Simulation summary

Crystal; System; Theory; Remark; Result
amorphous In-Ga-Zn oxide (In:Ga:Zn = 1:4:1); O atom (bonded to 3 Ga and 1 Zn at 1.87 to 2.17 Å), defect-free, quenched sample 7; r²SCAN with semicore states; "such values missed their lab check; a learned potential made the glass"; ¹⁷O C_Q -3.07 MHz
ferroelectric o-phase (Pca21) ZrO2 (001) layer between two grounded W (110) contacts; 8 cation planes thick, bcc W strained to fit the film, abrupt single-domain model, polarization counted from cubic fluorite, with 1/2 O removed and 1/2 N added for each outermost cation at its top interface, polarized away from the top interface; RPBE on r²SCAN+rVV10 geometries; "not checked against measurements; includes any change in the interface's reconstruction"; energy change from the stoichiometric interface (relative to O2 and N2 at 0 K, uncorrected) 1.83 eV per O replaced
H at the Mo/β-Si3N4 coincidence phase boundary, (110) plane of Mo against (0001) plane of β-Si3N4; one solute per 1.05 nm² of interface, lattice-matched at 15:2 surface cells with a 19.5° twist, mismatch strain of 3.6% and 1.5% taken up by Si3N4; DFT-r2SCAN; "this method missed its lab check; an idealized interface, with no sites tried inside the Si3N4; the fracture surfaces are metastable; the parted face has a broken bond, near which the guest sits; includes a transfer of charge that parted faces wouldn't have"; "change in ideal work of separation per segregant atom, Rice-Wang thermodynamic model, segregant on the Si3N4 fracture surface (negative if embrittling) -1.24 eV; segregation-induced change in W_sep per unit area (solute staying on the Si3N4 fracture surface) -0.19 J m-2"
germanium; pair made of a substitutional In atom and a substitutional P atom (In_Ge–P_Ge), lowest-energy configuration for each charge state; DFT-r2SCAN; -; "relaxation volume in charge state 0 6.6 Å3; strain derivative of the formation energy in charge state 0 under tensile biaxial strain in the (001) plane -38 meV/%; strain coefficient of the formation energy for uniaxial stress along [110], tension positive, charge state q = 0 -19 meV/%"
the aqueous oxidation of the Si-H bond of Si-H at a corner of a ten-atom cage cut from silicon and capped with H, as on a (111) face (a cluster model of silicon) by H2O2 with F⁻; 3 further explicit waters, etchant at 1 mol/L, its parts already together, multistep oxidation; r²SCAN-D4/SMD//B3LYP-D4; this method missed its lab check; "Gibbs free energy of the reactant complex relative to the separated reactants at 25 °C 24.1 kJ mol⁻¹; free energy of TS1 with respect to the isolated reactants at 25 °C (Si–O formation with 2 H transfers) 76.6 kJ mol⁻¹; Gibbs energy of the addition intermediate at 25 °C measured from the isolated reactants 65.6 kJ mol⁻¹; G_rel of TS2 (H–O formation + Si–H scission + O–O scission + H transfer, 25 °C, zero at isolated reactants) 82.0 kJ mol⁻¹; ΔG(separated reactants → product complex) at 25 °C -385.7 kJ mol⁻¹"
CuAu-I GaAlAs2; Ce incorporated on the Al sublattice (Ce_Al), ordered phase of the alloy; DFT-HSE06; -; "nearest-neighbour distance d_NN of Ce (neighbour: As), charge 0 2.81 Å; off-center displacement of Ce (charge state 0) 0.06 Å"
CoSi2(111) without adsorbates, its outer trilayer consisting of one Co plane between two Si planes; "Cl atom (in Cl2MoO; bonded to Mo, and to Si of the surface) of reacted MoOCl4 (split into Cl2MoO (on Co and Si), Cl (on Si) and Cl (on Co and Si)), θ = 0.91 nm⁻²"; r²SCAN+rVV10; other products may be lower; "chlorine–molybdenum bond length 2.76 Å; Cl–Si bond length to the surface 2.17 Å; perpendicular height above the outermost heavy atom of the adsorbate-free substrate 2.2 Å"
GaF3(01-12) with a single extra GaF3 formula unit; reaction Ga(OCH3)3* → Ga(OCH3)3(g) at the added Ga atom (originally bonded to 6 F), lateral cell area of 2.01 nm²; HSE06-D3(BJ)//r²SCAN+rVV10; not checked against measurements; etch product desorption energy 4.03 eV